coldwellite (Ag2Pd3S), (001) face, 3.6 Å thick layer
functional: r2SCAN
computed band gap: 0.00 eV
measured: bulk Ag2Pd3S (phase not stated): band gap 0 eV (a metal, no gap)

kesterite-type Ag2GeSe4Zn, point defect B_Ge, 1 of 5 replaced
functional: PBEsol
substitution energy: 1.01 eV

monoclinic CdMgO6Zn4 (100) in C2/m, 19.5 Å thick layer
functional: WC
remark: doubtful: it includes the strain energy of another functional's geometry
surface energy: 1.17 J/m²

triclinic Ag2Au10La in P-1, point defect Mg_Ag, 1 of 4 replaced
functional: r2SCAN
density of states within about 0.4 eV of the Fermi level: 0.292 states/eV per atom

tetragonal AgPd2Ti2 (100) in P4/mbm, 3.7 Å thick layer
functional: HSE06
remark: doubtful: it includes the strain energy of another functional's geometry
surface energy: 1.68 J/m²

Pb3SnSe2Te2 in Cm, (010) surface, 8.8 Å film
functional: HSE06
ionization potential: 4.90 eV

BeZnSe2, (010) film, about 8 Å thick ({110} on the underlying cubic axes), with Te for the outermost Se
functional: LDA+SOC
ionization potential: 4.83 eV

V2Ir3Al in P4/mmm, Ga substituting for Al, 1 in 4
functional: MS-PBEl
remark: doubtful: it includes the strain energy of another functional's geometry
substitution energy: 0.96 eV